Simulation summary

α-quartz SiO2(10-10) (7.6 vicinal silanols nm⁻²), band of the antisymmetric Si-C stretch of CH3 bonded to Si (mixed with the rock of CH3 bonded to Si; one mode per cell) at the reacting site after the step O-H* + SiMe3(NMe2) → O-SiMe3* + HNMe2, 1.3 nm² surface cell by HSE06-D3(BJ) (remark: the product may have lower forms) -> mean internuclear distance r of the bonds taking part in the stretch 1.854 Å